First-principles data

| Compound | Space group | Functional | Calculated density [g/cm^3] | Energy above the lowest-energy combination of other phases [meV atom⁻¹] | E_coh [eV/atom] |
|---|---|---|---|---|---|
| PbThI6 | No. 11 | r2SCAN+rVV10 | 6.46 | -9 | 3.43 |